At the r²SCAN+D3(BJ)-ATM level, K2PtS2 (space group Cmc21) shows a static dielectric constant of 7.9.

According to r2SCAN meta-GGA, rhombohedral ordered Mg₀.₂Cd₀.₂Zn₀.₆Se (space group R3m) has a static dielectric constant of 9.1.

According to r2SCAN meta-GGA, KNaTl2Cl4 (space group P2/m) has a static dielectric constant of 13.3.

According to r2SCAN meta-GGA, tetragonal Ca₄PbSe₄Te (space group I4/m) has a static dielectric constant of 19.0.

According to DFT (PBEsol), orthorhombic Al₄CO₄ (space group Cmc2₁) (+2% uniaxial deformation along [010], cell otherwise fixed) has a static dielectric constant of 6.3.

According to DFT (PBEsol), hexagonal CFO₃RbSr (space group P6̄m2) ((101̄0) biaxial strain, ε∥ = +2%, ε⊥ = 0) has a static dielectric constant of 8.5.

At the DFT (PBEsol) level, monoclinic La₃NOS₂ (space group C2/m) (+0.75% [100]/[010] shear strain) shows a static dielectric constant of 18.2.

According to r2SCAN meta-GGA, monoclinic ordered SrSe₀.₄S₀.₄Te₀.₂ (space group Cm) has a static dielectric constant of 11.6.

At the r²SCAN+D3(BJ)-ATM level, RbHS (space group P21/m) shows a static dielectric constant of 5.6.

At the DFT (PBEsol) level, monoclinic Al₂AsCd₄N₈P (space group Pm) (remark: doubtful) shows a static dielectric constant of 11.3.

At the r2SCAN meta-GGA level, rhombohedral BeCdTe₄Zn₂ (space group R3m) shows a static dielectric constant of 10.2.

At the DFT (PBEsol) level, tetragonal N₃Rb (space group I4/mcm) (with the lattice vectors of CsN₃) shows a static dielectric constant of 10.5.

According to r2SCAN meta-GGA, tetragonal AlLiMg₂O₄ (space group I4̄2m) has a static dielectric constant of 5.9.

At the DFT (PBEsol) level, rhombohedral HfO₃Sn (space group R3m) (initial structure: R3c) shows a static dielectric constant of 24.7.

At the DFT (PBEsol) level, monoclinic AgHgO₄P (space group Pc) (remark: doubtful) shows a static dielectric constant of 11.4.

At the r2SCAN meta-GGA level, orthorhombic Ca₂O₄Pd (space group Cmmm) shows a static dielectric constant of 10.3.

According to r2SCAN meta-GGA, Ca3Ta2O8 (space group C2/m) has a static dielectric constant of 16.0.

According to DFT (PBEsol), orthorhombic BeCdSe₂ (space group Pmn2₁) has a static dielectric constant of 10.0.

At the r²SCAN+D3(BJ) level, orthorhombic FH₂K₃ (space group Immm) (under 4.5 GPa pressure) shows a static dielectric constant of 5.0.

According to DFT (PBEsol), hexagonal BK₃O₃ (space group P6₃/m) has a static dielectric constant of 4.1.

At the DFT (PBEsol) level, Rb2SrSnPbSe4 (space group Cm) (remark: doubtful) shows a static dielectric constant of 13.9.

At the DFT (PBEsol) level, Mg2S3O (space group P21) shows a static dielectric constant of 12.4.

At the r2SCAN meta-GGA level, foordite Nb₂O₆Sn (-3% (001) biaxial strain) shows a static dielectric constant of 75.1.

At the DFT (PBEsol) level, MgCa2F6 (space group P-31m) (-3% uniaxial strain along [0001]) shows a static dielectric constant of 7.5.